{"formula": "Bi4Ga4In8O21", "sg": "#8", "case": "wavelength: 633, thickness: 10", "xc": "PBEsol, from the optical spectrum", "ħω_p (Drude) [eV]": 3.80}
{"formula": "Mg3N7Zr4", "sg": "#65", "case": "wavelength: 1064, thickness: 10", "xc": "PBEsol, from the optical spectrum", "ħω_p (Drude) [eV]": 2.99}
{"formula": "Nd3SrTe4", "sg": "#221", "case": "wavelength: 633, thickness: 10", "xc": "PBEsol, from the optical spectrum", "ħω_p (Drude) [eV]": 4.89}
{"formula": "CsAu2Cd2", "sg": "I4/mmm", "xc": "r²SCAN, from the optical spectrum", "ħω_p (Drude) [eV]": 4.72}
{"formula": "AlO4Re", "sg": "#119", "xc": "r²SCAN, from the optical spectrum", "ħω_p (Drude) [eV]": 2.76}
{"formula": "Mg7Pd8Sn8Tm", "sg": "#216", "xc": "r²SCAN, from the optical spectrum", "ħω_p (Drude) [eV]": 5.04}
{"formula": "S3Sn2", "sg": "#166", "xc": "r²SCAN+rVV10, from the optical spectrum", "ħω_p (Drude) [eV]": 2.53}
{"formula": "SbSn3Te2", "sg": "#71", "xc": "r²SCAN+rVV10, from the optical spectrum", "ħω_p (Drude) [eV]": 5.16}
{"formula": "AcO3Ti", "sg": "#62", "case": "wavelength: 633, thickness: 10", "xc": "r²SCAN, from the optical spectrum", "ħω_p (Drude) [eV]": 2.06}
{"formula": "N9S5Y14", "sg": "#166", "xc": "r²SCAN, from the optical spectrum", "ħω_p (Drude) [eV]": 3.66}
{"formula": "Bi2Na3Sn", "sg": "#42", "xc": "r²SCAN+rVV10, from the optical spectrum", "ħω_p (Drude) [eV]": 3.47}
{"formula": "Rb3AgAu3", "sg": "Cmcm", "xc": "r²SCAN, from the optical spectrum", "ħω_p (Drude) [eV]": 3.40}
{"formula": "AsLa4S3", "sg": "#139", "xc": "r²SCAN, from the optical spectrum", "ħω_p (Drude) [eV]": 4.89}
{"formula": "Al4Ga2Pt3", "sg": "#164", "xc": "r²SCAN, from the optical spectrum", "ħω_p (Drude) [eV]": 7.77}
{"formula": "ZnGa3Al2As6", "sg": "P31m", "xc": "r²SCAN, from the optical spectrum", "ħω_p (Drude) [eV]": 2.41}
{"formula": "N6Nb5", "sg": "#193", "case": "wavelength: 633, thickness: 10", "xc": "PBEsol, from the optical spectrum", "ħω_p (Drude) [eV]": 2.90}
{"formula": "Ca8Pd", "sg": "Fm-3m", "xc": "r²SCAN, from the optical spectrum", "ħω_p (Drude) [eV]": 3.44}
{"formula": "Bi2CaLi2", "sg": "#164", "xc": "r²SCAN, from the optical spectrum", "ħω_p (Drude) [eV]": 4.20}
{"formula": "AuBe2", "sg": "Fd-3m", "case": "wavelength: 633, thickness: 10", "xc": "r²SCAN, from the optical spectrum", "ħω_p (Drude) [eV]": 6.22}
{"formula": "ScHfN2", "sg": "P63/mmc", "xc": "r²SCAN, from the optical spectrum", "ħω_p (Drude) [eV]": 4.00}
{"formula": "Ge3Y", "sg": "#63", "xc": "r²SCAN, from the optical spectrum", "ħω_p (Drude) [eV]": 5.26}
{"formula": "Ge4MoReN8", "sg": "Pmma", "xc": "r²SCAN, from the optical spectrum", "ħω_p (Drude) [eV]": 1.92}
{"formula": "Al3C3Ca", "sg": "#194", "xc": "r²SCAN, from the optical spectrum", "ħω_p (Drude) [eV]": 2.77}
{"formula": "CoNiSi4", "sg": "#166", "xc": "r²SCAN, from the optical spectrum", "ħω_p (Drude) [eV]": 5.79}